Simulation summary

| crystal | system | theory | remark | result |
|---|---|---|---|---|
| hydroxyl-covered monoclinic HfO2(001) with a bridging OH density of 7.6 × 10¹⁴ cm⁻² | surface O atom (bonded to 2 Hf, and to Hf of the adsorbate; 0.7 Å below the adsorbate-free surface's top heavy atom) beside the adsorbed product of the step O-H* + HfCl4 → O-HfCl3* + HCl, surface coverage 0.95 nm⁻² | r²SCAN ΔSCF on r²SCAN+rVV10 geometries | its lab check passed, but had no case like this; the product may have lower forms | O 1s core ionization energy (relative to the vacuum level of the surface with no adsorbate, calibrated using one experimental peak) 535.02 eV; XPS chemical shift of O 1s from the substrate component -0.28 eV; initial-state component of the O 1s binding energy shift with respect to the substrate line -0.32 eV; final-state (screening) contribution to the O 1s binding energy shift from the substrate line 0.04 eV |
| (101) surface of α-cristobalite SiO2 with a single-silanol density of 4.9 nm⁻² | O atom (bonded to O and Si of the surface) of adsorbed atomic O, surface coverage 0.61 nm⁻² | HSE06 ΔSCF on r²SCAN+rVV10 geometries | its lab check passed, but had no case like this; at best metastable, as a reacted form is lower; a bond of the surface opens; less sure, as electrons probably drifted into a level that the hole pulls down | O 1s core ionization energy (relative to the vacuum level of the surface with no adsorbate, calibrated using one experimental peak) 539.00 eV; XPS chemical shift of O 1s from the substrate component 1.05 eV |
| Ir(111), with a quarter layer of O in fcc hollows (2×2) | O atom (bonded to H and C; donating an H bond to O) of intact adsorbed acetic acid, coverage 0.98 per nm² | PBEsol ΔSCF on r²SCAN+rVV10 geometries | at best metastable, as a reacted form is lower | EB(O 1s) (EF = 0, calibrated to one experimental line) 533.14 eV |
| bare InP(110) | O atom (bonded to P and In of the surface; one of 2 alike) of reacted O3 (split into 3 × O (on In and P)), coverage 0.68 per nm² | r²SCAN ΔSCF on r²SCAN+rVV10 geometries | its lab check passed, but had no case like this; other products may be lower | O 1s core ionization energy (relative to the vacuum level of the surface with no adsorbate, calibrated using one experimental peak) 535.58 eV |